Simulation summary

HISS gives N on O's site in amorphous In-Ga oxide (In:Ga = 2:1) (at an O site originally bonded to Ga at 1.85 Å, Ga at 1.87 Å, In at 2.30 Å, Fermi level at the conduction band minimum, against ½N2 and ½O2) (remark: a learned potential made the glass; not checked against measurements, and a related check on crystals missed; a single hole may be bound too weakly; one site in one model; may include the glass's own relaxation) a formation energy of the defect in the 0 charge state of 4.39 eV. DFT (LDA) gives tetragonal (P42/nmc) ZrO2 with Ga on 6.25% of the cation sites and compensating vacancies on 1.56% of the O sites (clamped to the polar phase's (111) plane at +2% biaxial strain, in its own lowest orientation, one quasi-random Zr30Ga2O63 cell) (remark: not checked against measurements; the tetragonal cell is distorted, and is tetragonal only on average) a shortest cell edge in the pseudocubic setting of 5.055 Å, an intermediate edge length of the pseudocubic cell of 5.065 Å and a longest pseudocubic lattice parameter of 5.163 Å.